gas-phase ligand-exchange reaction NbF5 + Zn(C2H5)2 → Nb(C2H5)F4 + Zn(C2H5)F; CCSD(T)//ωB97X-D3(BJ) (remark: not checked against measurements); ΔH_rxn at 298 K: 35.0 kJ/mol
gas-phase ligand-exchange reaction GaF3 + Al(CH3)2Cl → GaClF2 + Al(CH3)2F; CCSD(T)//ωB97X-D3(BJ) (remark: not checked against measurements); ΔH_rxn at 298 K: -58.8 kJ/mol
gas-phase reaction BH2OC(CH3)(CHC(CH3)(O)) → CH3C(O)CHCCH2 + BH2OH; ωB97M(2)//PBE0-D3(BJ) (remark: not checked against measurements); enthalpy of reaction at 298 K: 206.9 kJ/mol
gas-phase reaction CH2C(OH)CHCO → CH2C(CH)OH + CO; r2SCAN+rVV10//PBE0-D3(BJ) (remark: not checked against measurements; a species has a lower, rearranged form); enthalpy of reaction at 298 K: 293.7 kJ/mol
gas-phase reaction Hf(NHtBu)(OMe)3 → Hf(NH2)(OMe)3 + Me2C=CH2; ωB97M-V//PBE0-D3(BJ) (remark: not checked against measurements); enthalpy of reaction at 298 K: 68.6 kJ/mol; reaction free energy at 298 K and 1 bar: 9 kJ/mol; reaction free energy at 500 K and 1 bar: -34 kJ/mol; reaction free energy at 700 K and 1 bar: -77 kJ/mol
the gas-phase ligand exchange MoO2Cl2 + AlI3 → MoO2ClI + AlClI2; r2SCAN-D4//ωB97X-D3(BJ) (remark: not checked against measurements); ΔH_rxn at 298 K: -10.7 kJ/mol
the gas-phase reaction MoOBr2 → MoBr2 + O; CCSD(T)//PBE0-D3(BJ) (remark: not checked against measurements); enthalpy of reaction at 298 K: 650.2 kJ/mol
gas-phase reaction Zr(MeCp)2Me(OMe) + H2O → Zr(MeCp)Me(OH)(OMe) + MeCpH; ωB97M-V//PBE0-D3(BJ) (remark: not checked against measurements); enthalpy of reaction at 298 K: 26.0 kJ/mol; reaction free energy at 298 K and 1 bar: 7 kJ/mol; reaction free energy at 500 K and 1 bar: -6 kJ/mol; reaction free energy at 700 K and 1 bar: -19 kJ/mol
gas-phase reaction TiF3 → TiF2 + F; r2SCAN+rVV10//PBE0-D3(BJ); enthalpy of reaction at 298 K: 626.5 kJ/mol
the gas-phase reaction SiBrI3 → SiBrI2 + I; ωB97M(2)//PBE0-D3(BJ); enthalpy of reaction at 298 K: 280.1 kJ/mol
the gas-phase reaction ZnH(NEt2) → ZnH2 + EtN=CHMe; ωB97M(2)//PBE0-D3(BJ) (remark: not checked against measurements); enthalpy of reaction at 298 K: 102.5 kJ/mol
gas-phase reaction Co(Me-amd)2 → CoH(Me-amd) + CH3NC(CH3)NCH2, Me-amd: N,N'-dimethylacetamidinate; r2SCAN-D4//PBE0-D3(BJ) (remark: not checked against measurements; a ground state's spin is unsure); enthalpy of reaction at 298 K: 271.5 kJ/mol
gas-phase reaction Ti(C5Me5)(OiPr)3 → Ti(C5Me5)(OH)(OiPr)2 + propene; ωB97M-V//PBE0-D3(BJ) (remark: not checked against measurements); enthalpy of reaction at 298 K: 74.9 kJ/mol; reaction free energy at 298 K and 1 bar: 20 kJ/mol; reaction free energy at 500 K and 1 bar: -21 kJ/mol; reaction free energy at 700 K and 1 bar: -62 kJ/mol
gas-phase reaction Zr(OEt)4 → ZrH(OEt)3 + MeCHO; ωB97M-V//PBE0-D3(BJ) (remark: not checked against measurements); enthalpy of reaction at 298 K: 225.9 kJ/mol; reaction free energy at 298 K and 1 bar: 171 kJ/mol; reaction free energy at 500 K and 1 bar: 130 kJ/mol; reaction free energy at 700 K and 1 bar: 89 kJ/mol
the gas-phase addition MoO2F2 + H2O → MoO(OH)2F2; PW6B95-D3(BJ)//ωB97X-D3(BJ) (remark: not checked against measurements); ΔH_rxn at 298 K: -14.7 kJ/mol
gas-phase reaction Te(OtBu)2 → Te(OH)(OtBu) + Me2C=CH2; ωB97M(2)//PBE0-D3(BJ) (remark: not checked against measurements); enthalpy of reaction at 298 K: 73.7 kJ/mol